{"formula": "MgLi2Sn", "sg": "Fm-3m", "xc": "GGA-PBE", "lowest zone-center optical phonon frequency (negative if imaginary) [1/cm]": 136.1}
{"formula": "ordered In0.5Ga0.5Se", "case": "two-dimensional structure, in-plane strain: +2%, biaxial", "xc": "MACE-MPA-0 (machine-learned potential)", "lowest zone-center optical phonon frequency (negative if imaginary) [1/cm]": 48.87}
{"formula": "wurtzite ZnO", "sg": "P63mc", "case": "-0.8% biaxial strain in the (0001) plane", "xc": "Tersoff (force field)", "lowest zone-center optical phonon frequency (negative if imaginary) [1/cm]": 71.63}
{"formula": "PdCo3", "sg": "Cmmm", "xc": "GGA-PBEsol", "lowest zone-center optical phonon frequency (negative if imaginary) [1/cm]": 78.78}
{"formula": "ZnSiN2", "sg": "P-6m2", "xc": "PBE+D3(BJ)", "lowest zone-center optical phonon frequency (negative if imaginary) [1/cm]": -224.0}
{"formula": "PtIrGeSi", "sg": "P4mm", "xc": "PET-OMat-S (machine-learned potential)", "lowest zone-center optical phonon frequency (negative if imaginary) [1/cm]": 78.11}
{"formula": "ordered Ta0.5Nb0.5Co3", "sg": "P4/mmm", "xc": "SevenNet-0 (machine-learned potential)", "lowest zone-center optical phonon frequency (negative if imaginary) [1/cm]": 98.26}
{"formula": "Al2NP", "sg": "P-6m2", "xc": "LDA", "lowest zone-center optical phonon frequency (negative if imaginary) [1/cm]": -288.1}